- BeRb2Te2 in Ibam: HSE06 calculated direct band gap 3.30 eV
- Rb2Te5 in C2/m: HSE06 calculated energy band gap 0.94 eV
- Fe2NaOF5 in Pmc2_1: r2SCAN+U magnetic moment 0.00 μB/atom
- ZrSm2N3 in P-3m1: PBE (remark: 4f moments left out) magnetic moment 0.00 μB/atom
- MgGd3 in I4/mmm: PBE modulus of elasticity in shear 19 GPa, tensile modulus 48 GPa
- Bi2TeS2 in Immm: r2SCAN+D4 average volume per atom 32.2 Å3/atom
- Hg3Tl10Cl16 in I4/m: r2SCAN+rVV10 mass density 6.52 g/cm3, formation energy ΔE_cp relative to the most competing phases 9 meV atom⁻¹, cohesive energy 2.72 eV atom⁻¹
- Ag3Li4Ge in Pmmn: r2SCAN enthalpy of formation -0.19 eV atom⁻¹
- ScLaS3 in Pnma: HSE06 calculated energy band gap 2.78 eV
- CrTiO5H3 in Cm: r2SCAN+rVV10 enthalpy of formation -2.05 eV atom⁻¹
- Fe2SrAs2 in I4/mmm: r2SCAN+rVV10 maximum on-site magnetic moment 2.83 μB, magnetization 0.00 T, modulus of the electron spin polarization P(E_F) 0.0 %, magnetic energy difference ΔE = E_other − E_FM (lowest-energy other order) -215 meV per magnetic atom [measured: ordered moment = 0.94 μB (for Fe)]
- Mn2Mg4GeO8 in I4/mmm: r2SCAN mass density 4.35 g/cm3, formation energy ΔE_cp relative to the most competing phases 53 meV atom⁻¹, cohesive energy 5.11 eV atom⁻¹
- SbI3Cl6 in C2/m, temperature: 300, doping: 20: r2SCAN with spin-orbit coupling transport effective mass of electrons for n = 10²⁰ cm⁻³ at room temperature 3.49 m_0, peak thermoelectric power factor (PF) for electrons at room temperature with a constant relaxation time of 10 fs 4.6 μW/(cm K²), n-type PF_max (best axis, 300 K, τ = 10 fs) 8.5 μW/(cm K²), transport effective mass of holes for p = 10²⁰ cm⁻³ at room temperature 26.12 m_0, (S²σ)_max for hole doping (CRTA, τ = 10 fs, T = 300 K) 0.9 μW/(cm K²), peak thermoelectric power factor (PF) for holes along the most favourable axis at room temperature with a constant relaxation time of 10 fs 2.3 μW/(cm K²)
- ScCsCl3 in P6_3/mmc: HSEsol maximum on-site magnetic moment 0.37 μB, magnetization 0.00 T
- ZnMnGeO4 in Pnma: r2SCAN+U enthalpy of formation -1.90 eV atom⁻¹
- RbScSe2O8 in P-3: G0W0@r2SCAN, before the exciton calculated G0W0 band gap without excitonic effects 7.67 eV
- PdTc2Na3As3 in Cmme: r2SCAN mass density 5.62 g/cm3, formation energy ΔE_cp relative to the most competing phases -26 meV atom⁻¹, cohesive energy 3.63 eV atom⁻¹, DOS(E_F) 0.30 per eV per atom
- Be6Ir7U4 in Im-3m: r2SCAN magnetic moment 0.00 μB/atom
- ZnNi2Co2 in I4/mmm: r2SCAN mass density 9.03 g/cm3, formation energy ΔE_cp relative to the most competing phases 38 meV atom⁻¹, cohesive energy 4.12 eV atom⁻¹, DOS(E_F) 0.57 per eV per atom
- Ni2Ru(CN)6 in P-31m: r2SCAN average volume per atom 12.9 Å3/atom
- AgC4N3 in Ima2: r2SCAN+rVV10 calculated direct band gap 3.71 eV
- Sc2NH3 in P-3m1: the RPA on formation and cohesion (on PBE's orbitals) ΔE_f^RPA -1.00 eV atom⁻¹, atomisation energy per atom within the random phase approximation (RPA) 4.20 eV atom⁻¹
- U3O7(OH)4 in P1: HSE06 calculated direct band gap 4.19 eV
- Zn2CsPS in I4mm: r2SCAN+rVV10 average volume per atom 23.5 Å3/atom
- TaOs2Be in Fm-3m: PBE calculated energy band gap 0.00 eV
- MoN2 in P6_3/mmc: derived from r2SCAN and from the RPA on formation and cohesion (on PBEsol's orbitals) RPA correction to the DFT formation energy 0.21 eV atom⁻¹
- CaNa2Cl4 in Imma: r2SCAN modulus of elasticity in shear 6.4 GPa, tensile modulus 17 GPa
- Sr2BN2I in P-6m2: G0W0 with the Bethe-Salpeter equation (from r2SCAN) (remark: estimated for the indirect exciton, with the direct one at 3.96 eV) calculated G0W0+BSE optical gap 3.52 eV
- Co2Nb4C in Fd-3m: r2SCAN enthalpy of formation -0.30 eV atom⁻¹
- LiMnRuCl6 in P312: r2SCAN+U+rVV10 average volume per atom 21.5 Å3/atom
- TaLa2RbO6 in P-31m: HSE06 average volume per atom 22.4 Å3/atom
- AlScB2O6 in C2/c: HSE06 calculated energy band gap 6.44 eV